Computed values

KCdBr₃ in Pnma, No. 62 by HSEsol → atomic volume 29.4 Å3/atom
Ba3LaRu2O9 in P63/mmc by r2SCAN → atomic volume 15.5 Å3/atom
SrBC₂Cl in Ama2, No. 40 by r2SCAN → atomic volume 17.0 Å3/atom
Li₄Co₃H₁₂ in Im3̄m, No. 229 by r2SCAN → atomic volume 6.7 Å3/atom
Tl₂MoSiF₆ in Fm3̄m, No. 225 by r²SCAN+U → atomic volume 18.2 Å3/atom
KTiTaO₅ in P2₁/m, No. 11 by r²SCAN+U → atomic volume 15.2 Å3/atom
Gd₂Ru₂In in Immm, No. 71 by r2SCAN → atomic volume 21.7 Å3/atom
PbTh₂O₄F₂ in P3̄m1, No. 164 by r2SCAN → atomic volume 15.4 Å3/atom